Computed values

## a single Si adatom on Re(0001)
r²SCAN+rVV10 results
nearest-neighbor Re distance at the lowest-energy site: 2.43 Å
adatom z coordinate at its ground-state site, with the clean surface's topmost atom at z = 0: 1.84 Å
QTAIM (Bader) charge at the minimum-energy site: 0.19 e
magnitude of the adatom's Hirshfeld magnetic moment (spin only) at the lowest-energy site: 0.00 μB
hcp-site energy referenced to the fcc site: 0.221 eV